First-principles data

In experiments on V (bcc, Im-3m), the mean surface energy is 2.5 J/m².
Task: estimate the PET-OMat-S (machine-learned potential) result for the (11-20) surface of V (Im-3m) (10.7 Å film).
Answer: surface energy 2.38 J/m²